When an O atom (bonded to 1 In and 2 Ga; 2.81 Å from the defect) at interstitial H (charge -1; as a hydroxyl; nearest metals Ga at 2.4 Å, In at 2.6 Å, Ga at 2.7 Å, Ga at 2.8 Å and Ga at 3.1 Å) in a-InGaO (In:Ga = 1:2) is calculated with HSE06 on r2SCAN geometries (remark: such values missed their lab check; a learned potential made the glass; metals trap two of the electrons, and in HSE06 such forms are almost never as stable as charge +1; includes a lasting rearrangement of the glass), the ¹⁷O quadrupole coupling C_Q (eQV_zz/h) is 4.86 MHz.
When an O atom (bonded to 3 Ga; 2.19 Å from the defect) at an O vacancy with one H 2.9 Å away (charge -1; as H on metal; the missing O was bonded to 3 Ga; the metals nearest to the vacant site are Ga at 1.6 Å, Ga at 1.6 Å, Ga at 2.1 Å, Ga at 3.4 Å and Ga at 3.4 Å) in a-GaZnO (Ga:Zn = 5:1) is calculated with LAK on r2SCAN geometries (remark: such values missed their lab check; a learned potential made the glass; metals trap two of the electrons), the ¹⁷O quadrupole coupling C_Q (eQV_zz/h) is 4.90 MHz.
When an O atom (bonded to 4 In at 2.07 to 2.33 Å) in amorphous In-Zn oxide (In:Zn = 5:1) (defect-free, quenched sample 7) is calculated with LAK on r2SCAN geometries (remark: such values missed their lab check; a learned potential made the glass), the ¹⁷O quadrupole coupling C_Q (eQV_zz/h) is -3.30 MHz.
We ran DFT-r2SCAN on an O atom (of a hydroxyl; neighbours Zn at 2.00 Å (which has 5 O), In at 2.15 Å (5 O); H at 0.987 Å; 0.99 Å from the defect) at an O vacancy holding two H (charge +2; as one H on metal and a hydroxyl; the missing O was bonded to 2 In and 1 Zn; nearest metals Zn at 1.9 Å, In at 2.0 Å, In at 2.0 Å, In at 3.2 Å and Zn at 3.9 Å) in amorphous In-Zn oxide (In:Zn = 1:2) (remark: such values missed their lab check; a learned potential made the glass) and found that its ¹⁷O quadrupole coupling C_Q (eQV_zz/h) is -4.73 MHz and its electric-field-gradient (EFG) asymmetry η is 0.71.
When an O atom (bonded to 3 Ga; 3.51 Å from the defect) at interstitial H (charge -1; as H on metal; nearest metals Ga at 1.7 Å, Ga at 1.8 Å, Ga at 2.6 Å, Ga at 2.9 Å and Ga at 3.2 Å) in glassy Ga2O3 is calculated with HSE06 on r2SCAN geometries (remark: such values missed their lab check; a learned potential made the glass; usually not the lowest form at this charge), the ¹⁷O quadrupole coupling C_Q (eQV_zz/h) is 6.58 MHz.
We ran HSE06 on r2SCAN geometries on an O atom (bonded to 2 In and 1 Zn; to 3 In and 1 Zn without the defect; 1.34 Å from the defect) at interstitial H (charge +1; as a hydroxyl; nearest metals Zn at 2.4 Å, Zn at 2.5 Å, In at 2.6 Å, In at 2.7 Å and In at 2.7 Å) in amorphous In-Zn oxide (In:Zn = 1:3) (remark: such values missed their lab check; a learned potential made the glass) and found that its ¹⁷O quadrupole coupling C_Q (eQV_zz/h) is 3.54 MHz.
When an O atom (bonded to 1 In, 1 Ga and 2 Zn; 2.82 Å from the defect) at an O vacancy with one H 2.0 Å away (charge -1; as H on metal; the missing O was bonded to 1 In, 1 Ga and 1 Zn; the metals nearest to the vacant site are Zn at 1.6 Å, Ga at 1.7 Å, In at 2.3 Å, Zn at 3.4 Å and In at 3.4 Å) in amorphous mixed oxide of indium, gallium and zinc in the atomic proportions 5:1:6 is calculated with LAK on r2SCAN geometries (remark: such values missed their lab check; a learned potential made the glass; it may ionize in a larger cell; metals trap two of the electrons, and in HSE06 such forms are almost never as stable as charge +1), the ¹⁷O quadrupole coupling C_Q (eQV_zz/h) is 2.18 MHz.
We ran LAK on r2SCAN geometries on an O atom (bonded to 1 Ga and 2 Zn at 1.81 to 1.91 Å) in a-GaZnO (Ga:Zn = 1:2) (defect-free, quenched sample 5) (remark: such values missed their lab check; a learned potential made the glass) and found that its ¹⁷O quadrupole coupling C_Q (eQV_zz/h) is 4.15 MHz.
When an O atom (bonded to 1 In, 2 Ga and 1 Zn; 3.03 Å from the defect) at interstitial H (charge -1; as a hydroxyl; nearest metals Ga at 2.4 Å, Ga at 2.5 Å, Zn at 2.5 Å, In at 2.7 Å and In at 2.7 Å) in amorphous mixed oxide of indium, gallium and zinc in the atomic proportions 3:2:1 is calculated with LAK on r2SCAN geometries (remark: such values missed their lab check; a learned potential made the glass; it may ionize in a larger cell; metals trap two of the electrons, and in HSE06 such forms are almost never as stable as charge +1), the ¹⁷O quadrupole coupling C_Q (eQV_zz/h) is -2.55 MHz.
When an O atom (bonded to 1 In and 2 Ga; 2.81 Å from the defect) at interstitial H (charge +1; as a hydroxyl; nearest metals Ga at 2.4 Å, In at 2.5 Å, Zn at 2.6 Å, Zn at 2.7 Å and In at 3.2 Å) in amorphous In-Ga-Zn oxide (In:Ga:Zn = 2:1:3) is calculated with LAK on r2SCAN geometries (remark: such values missed their lab check; a learned potential made the glass; includes a lasting rearrangement of the glass), the ¹⁷O quadrupole coupling C_Q (eQV_zz/h) is 4.61 MHz.
When an O atom (bonded to 1 In and 2 Ga; 2.66 Å from the defect) at an O vacancy holding two H (charge 0; as two H on metals; the missing O was bonded to 1 In and 2 Ga; nearest metals Ga at 2.0 Å, In at 2.0 Å, Ga at 2.4 Å, Ga at 3.0 Å and Ga at 3.2 Å) in a-InGaO (In:Ga = 1:5) is calculated with DFT-r2SCAN (remark: such values missed their lab check; a learned potential made the glass), the ¹⁷O quadrupole coupling C_Q (eQV_zz/h) is 4.55 MHz and the electric-field-gradient (EFG) asymmetry η is 0.54.
When an O atom (bonded to 3 In and 1 Ga; to 3 In without the defect; 3.81 Å from the defect) at an O vacancy (charge +2; the missing O was bonded to 3 In and 1 Ga; nearest metals In at 2.4 Å, Ga at 2.5 Å, In at 2.5 Å, In at 2.6 Å and Ga at 3.3 Å) in amorphous In-Ga oxide (In:Ga = 2:1) is calculated with LAK on r2SCAN geometries (remark: such values missed their lab check; a learned potential made the glass; includes a lasting rearrangement of the glass), the ¹⁷O quadrupole coupling C_Q (eQV_zz/h) is 3.52 MHz.